DFT results

| Crystal | Case | Theory | Net spin on all the Al atoms [electrons] | Net spin on all the O atoms [electrons] | Net spin on all the S atoms [electrons] | Net spin on all the Si atoms [electrons] |
|---|---|---|---|---|---|---|
| low quartz (silica) | complex of substitutional aluminum on the silicon site and substitutional sulfur on the oxygen site (AlSi–SO), charge +2, spin 1/2, about C1 symmetry | r2SCAN on HSE06 geometries | 0.00 | 0.29 | 0.71 | 0.00 |